Calculations on the (100) surface of Rb2SnO2 (P212121) (11.8 Å film) with PBEsol+D3(BJ) (remark: doubtful: it includes the strain energy of another functional's geometry) yield a surface energy per unit area of 0.44 J/m².

Calculations on the (11-20) surface of Na6SbBi (P-6m2) (13.4 Å film) with DFT-PBEsol yield a CBM depth below vacuum of 3.50 eV.

Calculations on a (100)-oriented surface of Co2ZrSi2 (#139) (5.6 Å film) with DFT (LDA) yield an E_vac − E_F of 4.74 eV.

Calculations on a neutral F monovacancy in InHF2 (#123) (32-atom cell, from the pure elements) with SevenNet-l3i5 (machine-learned potential) yield a formation enthalpy of 2.59 eV.